DFT results

Formula  System  Functional  Remark  Initial-state O 1s binding energy relative to the average for oxygen in the defect-free film [eV]  O 1s BE shift (initial state only, same atom, defective minus pristine) [eV]
amorphous InGaZnO4 (cooled at 3 K/ps)  O atom (bonded to 1 In and 2 Ga; 2.98 Å from the defect) at an O vacancy holding one H (charge -1; as H on metal; the missing O was bonded to 2 In, 1 Ga and 1 Zn; nearest metals In at 1.3 Å, In at 2.1 Å, Ga at 2.3 Å, Zn at 2.7 Å and Ga at 3.4 Å)  DFT-r2SCAN  not checked against measurements; a learned potential made the glass; metals trap two of the electrons, and in HSE06 such forms are almost never as stable as charge +1; without the cell's charged background, about 0.2 eV higher per unit of positive charge; with the core hole its sign may differ  0.36  0.16